DFT results

## TiMo3C4 (P-6m2)
AM05 results
remark: doubtful: it includes the strain energy of another functional's geometry
formation energy: -0.09 eV per atom

## HgTe (F-43m), (110) surface, 14.0 Å film
HSEsol results
calculated smallest direct gap: 0.824 eV
experimental value: bulk HgTe (zincblende, F-43m): band gap 0.0 eV (298 K, zero-gap, direct)

## zinc blende GaN(110) surface, 8.0 Å film
HSE06@PBE results
calculated smallest direct gap: 2.645 eV
experimental value: bulk GaN (cubic, F-43m): band gap 3.23 eV (300 K)

## GeSb₂Se₂Te₂ (No. 160)
rev-vdW-DF2 results
volume: 28.5 Å³ per atom

## Ga₃P₃H₂ (No. 160)
LDA results
calculated widest gap near the Fermi level: 1.343 eV
calculated gap between filled and empty levels: 1.343 eV

## Ta₃Nb₄VC₂N₆ (No. 8)
MACE-MPA-0 (machine-learned potential) results
bulk modulus: 332 GPa

## orthorhombic PdS₂(010) surface, 5.6 Å film
r2SCAN+rVV10 results
ionization potential: 5.71 eV

## Cs₇RbPb₂Cl₁₂ (No. 155)
GGA-PBE results
remark: doubtful
hole mass (harmonic mean over directions): 4.787 m_e